Computed values

Calculations on germanium difluoride (P2₁2₁2₁, No. 19) with r²SCAN yield a r2SCAN electronic dielectric constant of 2.89.

Calculations on Ba₂MgF₆ (Cmce, No. 64) with r²SCAN yield a net magnetization of 0.00 μB per atom.

Calculations on Hg₃I (I4/mmm, No. 139) with r2SCAN+rVV10 yield a theoretical bandgap of 0.00 eV.

With r2SCAN+D4, we obtain for Lu₂OBrCl₅ (Cm, No. 8) a theoretical E_g^dir of 2.93 eV.

Calculations on LiPd₂Sn (Fm3̄m, No. 225) with r²SCAN yield a net magnetization of 0.00 μB per atom.

Calculations on Li2SnTe2 (P-3m1) with r2SCAN+rVV10 yield a net magnetization of 0.00 μB per atom.

With HSE06, we obtain for RbReO₂Cl₄ (P1, No. 1) a theoretical E_g^dir of 2.41 eV.

Calculations on PtTe (R3̄m, No. 166) with GGA-PBEsol yield a ρ(300 K) for 8 nm × 8 nm wire of 22.1 uOhm cm.

Calculations on Ta3TeSe5 (Cm) with r2SCAN+rVV10 yield an E_form of -0.83 eV per atom.

With r²SCAN, we obtain for Li₄MgAl (Immm, No. 71) a net magnetization of 0.00 μB per atom.

With GGA-PBEsol, we obtain for SrIr₂Ge₂ (I4/mmm, No. 139) a ρ(300 K) for 8 nm × 8 nm wire of 25.5 uOhm cm.

Calculations on MnFe2As (Fm-3m) with r²SCAN yield a ρ of 8.58 g/cc, a cohesive energy of the solid of 3.76 eV per atom and a density of states at the Fermi level of 0.54 per eV per atom.

With HSE06, we obtain for PbUO₂F₆ (R3̄, No. 148) a theoretical E_g^dir of 4.03 eV.

Calculations on Pb₂In₂Te₃ (R3̄m, No. 166) with r2SCAN+rVV10 yield a ρ of 7.41 g/cc, an E_compound − E_competing phases of 12 meV atom⁻¹, a cohesive energy of the solid of 3.11 eV per atom and a density of states at the Fermi level of 0.02 per eV per atom.

Calculations on Li₂ZnGa₃ (R3̄m, No. 166) with r²SCAN yield an E_form of -0.19 eV per atom.

With HSE06+D3, we obtain for ZnAlSbBr₂ (C222₁, No. 20) a net magnetization of 0.00 μB per atom.

With r2SCAN+U, we obtain for ZnMnO₃ (R3̄, No. 148) a maximum local magnetic moment of 2.65 Bohr magnetons, a μ_0M_s of 0.72 T and a ferromagnetic stabilization energy relative to the lowest competing magnetic order of 5 meV per magnetic atom.

With r²SCAN, we obtain for α-LiGaO2 (R-3m) a net magnetization of 0.00 μB per atom.

With GGA-PBEsol, we obtain for CaPdGe₃ (I4mm, No. 107) a net magnetization of 0.00 μB per atom.

Calculations on NbPd (P4/mmm, No. 123) with anisotropic Eliashberg theory in r2SCAN yield a r2SCAN superconducting critical temperature from the anisotropic Eliashberg equations of 2.9 K. In experiments on NbPd (CrFe type (tetragonal), P42/mnm), the superconducting temperature is 2 K.

Calculations on Ni₇Ga₈ (Pm3̄m, No. 221) with r²SCAN yield a net magnetization of 0.00 μB per atom.

Calculations on Nb2O3Br3 (C2) with r2SCAN+rVV10 (remark: or more) yield an effective electron mass m_n* in the direction of largest mass of 50 m₀.

With HSE06, we obtain for Ba₃In₂O₅F₂ (I4/mmm, No. 139) a net magnetization of 0.00 μB per atom.

With r²SCAN, we obtain for WPdP8 (C2) a ρ of 5.25 g/cc, an E_compound − E_competing phases of 118 meV atom⁻¹, a cohesive energy of the solid of 4.09 eV per atom and a density of states at the Fermi level of 0.26 per eV per atom.